Computed values

With rev-vdW-DF2, we obtain for a 4-layer MoS2 slab with the stacking sequence AbA CaC BcB CbC (atomic planes listed from the bottom, A/B/C for anions and a/b/c for cations) (remark: not checked against measurements) an a (constrained to the monolayer lattice constant aML) of 3.163 Å, an interlayer E_bind (per interface) of 22.69 meV/Å^2, a potential step (top vacuum minus bottom vacuum) of 126.2 mV and a 2D sheet polarization normal to the plane (positive toward the top) of 1.117 pC/m.